DFT results

crystal & case & theory & remark & result \\
\hline
clean Ru(0001) & H2 adsorbed on a full inhibitor layer of pivalic acid (bound by tBuCOOH → C5H9O2* + ½ H2; 3.8 per nm²), surface cell area 1.57 nm² & transition-state theory on optB88-vdW//r2SCAN+rVV10 & r2SCAN+rVV10 missed its lab check on layers' densities and losses; a bond of the adsorbed molecule is much longer than in the gas & k_B T² d ln k_des/dT for molecular desorption at 250 °C 0.34 eV; log10 of the first-order rate constant for molecular desorption in s⁻¹ at 150 °C 10.8; log10 of the first-order rate constant for molecular desorption in s⁻¹ at 250 °C 11.6; log10 of the first-order rate constant for molecular desorption in s⁻¹ at 350 °C 12.2; log10 of the first-order rate constant for molecular desorption in s⁻¹ at 450 °C 12.5 \\
hydroxylated monoclinic HfO2(-111), with 2.3 terminal OH and 2.3 bridging OH per nm² & reaction O-H* + RuO4 → O-RuO3(OH)*, 1.31 nm² cell, gas at 10 Pa & transition-state theory on rev-vdW-DF2//r2SCAN+rVV10 & this method missed its lab check on sticking probabilities; a lower path may exist; other bonds change too; the reference surface relaxed to a lower form; the surface rearranged as it relaxed & log10 of the back-reaction rate constant in s⁻¹ at 250 °C 7.3 \\
pristine TiN(100) & reaction [C3H3N2]* + Ru(EtCp)2 → EtCp* + [C3H3N2]Ru(EtCp)* (Ru(EtCp)2 = bis(ethylcyclopentadienyl)ruthenium) at a full inhibitor layer of imidazole (bound by imidazole → C3H3N2* + ½ H2; 3.9 per nm²), less one molecule per cell,, 1.78 nm² supercell, gas pressure 10 Pa & transition-state theory on r2SCAN+rVV10 & not checked against measurements; a lower path may exist; from a constrained structure, not a true saddle; the constraint may raise the top; the product can fall back, so it assumes a further step that takes 1 s; with estimated vibrations & log10 of the site-normalized net reaction rate in s⁻¹ at 150 °C, with competing channels neglected -15.4; log10 of the site-normalized net reaction rate in s⁻¹ at 250 °C, with competing channels neglected -12.5; log10 of the site-normalized net reaction rate in s⁻¹ at 350 °C, with competing channels neglected -12.2 \\
clean Cu(111) & reaction Ru(PhEt)(Et-chd) → Ru(PhEt)* + Et-chd* (Ru(PhEt)(Et-chd) = (1-ethyl-1,4-cyclohexadiene)(ethylbenzene)ruthenium) at a full inhibitor layer of pyridine (bound by pyridine → C5H4N* + ½ H2; 4.7 per nm²), 1.48 nm² supercell, gas pressure 10 Pa & transition-state theory on r2SCAN+rVV10 & not checked against measurements; a surface atom is drawn up, over an unknown barrier; from a constrained structure, not a true saddle; its electronic state is in doubt; with estimated vibrations & log10 of the prefactor of the reaction from the adsorbed state in s⁻¹ at 250 °C 15.9; log10 of the rate constant from the adsorbed state in s⁻¹ at 250 °C -23.6 \\
bare W(110) & reaction Hf(MeCp)2Me2 → C14H19Hf* + H* (by C-H scission; Hf(MeCp)2Me2 = dimethylbis(methylcyclopentadienyl)hafnium) at a full inhibitor layer of acetylacetone (enol) (bound by Hacac → C5H7O2* + ½ H2; 2.7 per nm²), 1.48 nm² cell & r2SCAN+rVV10 & - & C–H distance between the reacting atoms in the transition state 1.85 angstrom; H–W distance between the reacting atoms in the transition state 1.91 angstrom; C–W distance between the reacting atoms in the transition state 3.03 angstrom \\
amorphous SiO2 with 4.1 OH/nm² & reaction O-[C3H9Si]* + Ta(NtBu)(NMe2)3 → O-Ta(NtBu)(NMe2)2* + [C3H9Si]NMe2 (Ta(NtBu)(NMe2)3 = (tert-butylimido)tris(dimethylamido)tantalum) at a full inhibitor layer of (dimethylamino)trimethylsilane (bound by SiMe3(NMe2) + H* → SiC3H9* + C2H7N; 2.8 per nm²), surface cell area 1.45 nm² & r2SCAN+rVV10 & not checked against measurements; one patch of a glass that a learned potential made; the slab has a lower form & E(adsorbed products) − E(separated reactants) 0.50 eV; ΔE_rxn (separated reactants → separated products) -0.11 eV \\
clean (001) surface of C54-TiSi2 & reaction Hf(NMe2)4 → Hf(NMe2)3* + NMe2* (Hf(NMe2)4 = tetrakis(dimethylamido)hafnium) at a full inhibitor layer of ethanol (bound by EtOH → C2H5O* + H*; 5.1 per nm²), surface cell area 1.57 nm² & rev-vdW-DF2//r2SCAN+rVV10 & not checked against measurements; from a constrained structure, not a true saddle; the inhibitors move aside, over an unknown barrier; the slab has a lower form & TS energy relative to separated reactants 2.20 eV; activation energy E_a referenced to the adsorbed state 2.70 eV; inhibitor-induced shift in transition-state energy (inhibited minus uninhibited surface, each at its best site) 4.81 eV \\